formula & symmetry & system & theory & work function [eV] \\
\hline
LaNi₃Zn₂ & - & slab cut parallel to the (110) plane, thickness: approx. 12 Å, indexing: ordered cell & MS-B86bl & 3.4 \\
IrPtNi₂Al₄(100) & I4mm & 10.1 Å thin film & OFR2 & 4.8 \\